formula  case  method  result
Mg+Ge co-substituted rocksalt GaN (cation-site fractions: 16.7% Mg, 16.7% Ge)  stress-free, one quasi-random Ga32Mg8Ge8N48 cell  r²SCAN+rVV10  mean Bader net atomic charge on gallium 1.75 e; mean Bader net atomic charge on germanium 2.12 e; mean Bader net atomic charge on magnesium 1.72 e; mean Bader net atomic charge on nitrogen -1.80 e
Li/Ti co-doped zinc-blende GaN (2.08% Li and 4.17% Ti, as fractions of cation sites)  stress-free, one quasi-random Ga45Ti2LiN48 cell  r²SCAN+rVV10  mean Bader net atomic charge on gallium 1.65 e; mean Bader net atomic charge on lithium 0.87 e; mean Bader net atomic charge on titanium 2.04 e; mean Bader net atomic charge on nitrogen -1.65 e
layered hexagonal (held flat) GaN with Zn on 8.33% of the cation sites and Zr on 8.33% of the cation sites  clamped to the wurtzite phase's (0001) plane at 0% biaxial strain, one quasi-random Ga40Zn4Zr4N48 cell  r²SCAN+rVV10  mean Bader net atomic charge on gallium 1.69 e; mean Bader net atomic charge on zinc 1.11 e; mean Bader net atomic charge on zirconium 2.32 e; mean Bader net atomic charge on nitrogen -1.70 e